Simulation summary

surface step AlH2(CH3O)* → AlH2* + CH3O* on Al-terminated ZrAl3(110) with the D0₂₃ structure
functional: rev-vdW-DF2
aluminum-oxygen distance in the activated complex (bond being broken): 2.36 Å
magnitude of the imaginary frequency at the transition state in the rigid-slab approximation: 183 cm⁻¹
Bader charge on the adsorbate in the transition state (net): -1.30 e
ZPE(TS) − ZPE(reactant state): -0.02 eV